Computed values

Compound & Space group & Case & Method & Mean distance to the nearest neighbour [Å] & Distance between the film's outermost nuclei [Å] & Shortest distance between two atoms [Å] \\
\hline
Sb3N5 & Cmcm & (001) surface, 15.6 Å film & PBEsol & 2.042 & 13.84 & 1.933 \\